Simulation summary

crystal & system & theory & remark & result \\
\hline
($\bar{1}$11) facet of monoclinic HfO$_{2}$ bearing 2.3 terminal and 2.3 bridging hydroxyl (OH) groups per square nanometer & reaction O-H* + HfCl4 → O-HfCl3* + HCl at a full inhibitor layer of (dimethylamino)trimethylsilane (bound by SiMe3(NMe2) + H* → SiC3H9* + C2H7N; 3.1 per nm²), less one molecule per cell,, supercell area 1.31 nm², p$_{gas}$ = 10 Pa & transition-state theory on ωB97M-V//r2SCAN+rVV10 & not checked against measurements; from a constrained structure, not a true saddle; the reference layer relaxed to a lower form; with estimated vibrations & Arrhenius activation energy of the reaction from the adsorbed state (250 °C) 1.57 eV; log10 of the rate constant of the reaction from the adsorbed state in s⁻¹ (250 °C) -1.4; log10 of the reaction probability per collision (250 °C) 0.0 \\
clean Ru(0001) & reaction Ru(acac)2(CO)2 → Ru(acac)2(CO)* + CO* (Ru(acac)2(CO)2 = bis(acetylacetonato)dicarbonylruthenium) at a full inhibitor layer of bis(dimethylamino)dimethylsilane (bound by SiMe2(NMe2)2 → SiC6H17N2* + ½ H2; 1.9 per nm²), less one molecule per cell,, supercell area 1.57 nm², p$_{gas}$ = 10 Pa & transition-state theory on optB88-vdW//r2SCAN+rVV10 & not checked against measurements; with estimated vibrations & Arrhenius activation energy of the reaction from the adsorbed state (250 °C) 0.15 eV; log10 of the rate constant of the reaction from the adsorbed state in s⁻¹ (250 °C) 11.7; log10 of the reverse rate constant in s⁻¹ (250 °C) 7.5; log10 of the forward rate per site in s⁻¹, ignoring the reverse reaction (250 °C) 4.1 \\
amorphous SiO2 with 4.1 OH per nm² & reaction O-H* + Ta(NtBu)(NMe2)3 → O-Ta(NtBu)(NMe2)2* + HNMe2 (Ta(NtBu)(NMe2)3 = (tert-butylimido)tris(dimethylamido)tantalum) at a full inhibitor layer of (dimethylamino)trimethylsilane (bound by SiMe3(NMe2) + H* → SiC3H9* + C2H7N; 2.8 per nm²), 1.45 nm² cell, gas at 10 Pa & transition-state theory on ωB97M-V//r2SCAN+rVV10 & not checked against measurements; from a constrained structure, not a true saddle; one patch of a glass that a learned potential made; the slab has a lower form; with estimated vibrations & Arrhenius activation energy of the reaction from the adsorbed state (250 °C) 1.84 eV; log10 of the rate constant of the reaction from the adsorbed state in s⁻¹ (250 °C) -6.0; log10 of the reverse rate constant in s⁻¹ (250 °C) 4.4; log10 of the reaction probability per collision (250 °C) -19.3 \\
clean W(110) & reaction C4H10N* + H2O → BuNH2 + OH* at a full inhibitor layer of butylamine (bound by BuNH2 → C4H10N* + ½ H2; 6.1 per nm²), supercell area 1.48 nm², p$_{gas}$ = 10 Pa & transition-state theory on rev-vdW-DF2//r2SCAN+rVV10 & r2SCAN+rVV10 missed its lab check on layers' densities and losses & Arrhenius activation energy of the reaction from the adsorbed state (250 °C) 0.66 eV; log10 of the rate constant of the reaction from the adsorbed state in s⁻¹ (250 °C) 3.3; log10 of the reaction probability per collision (250 °C) -9.4 \\
clean Cu(110) & reaction Ru(tmm)(CO)3 → Ru(CO)3* + tmm* (Ru(tmm)(CO)3 = tricarbonyl(trimethylenemethane)ruthenium) at a full inhibitor layer of (dimethylamino)trimethylsilane (bound by SiMe3(NMe2) → SiC5H14N* + ½ H2; 1.9 per nm²), less one molecule per cell,, supercell area 1.08 nm², p$_{gas}$ = 10 Pa & transition-state theory on rev-vdW-DF2//r2SCAN+rVV10 & not checked against measurements; from a constrained structure, not a true saddle; with estimated vibrations & Arrhenius activation energy of the reaction from the adsorbed state (250 °C) 0.85 eV; log10 of the rate constant of the reaction from the adsorbed state in s⁻¹ (250 °C) 4.9; log10 of the reverse rate constant in s⁻¹ (250 °C) 2.2; log10 of the forward rate per site in s⁻¹, ignoring the reverse reaction (250 °C) 4.1 \\
bare TiN(100) & reaction Mo(CO)6 → Mo(CO)5* + CO* at a full inhibitor layer of iodoethane (bound by EtI → C2H5* + I*; 1.7 per nm²), less one molecule per cell,, 1.78 nm² cell, gas at 10 Pa & transition-state theory on rev-vdW-DF2//r2SCAN+rVV10 & not checked against measurements; from a constrained structure, not a true saddle; its electronic state is in doubt; with estimated vibrations & Arrhenius activation energy of the reaction from the adsorbed state (250 °C) 0.56 eV; log10 of the rate constant of the reaction from the adsorbed state in s⁻¹ (250 °C) 7.7; log10 of the reverse rate constant in s⁻¹ (250 °C) 10.7; log10 of the forward rate per site in s⁻¹, ignoring the reverse reaction (250 °C) 2.3 \\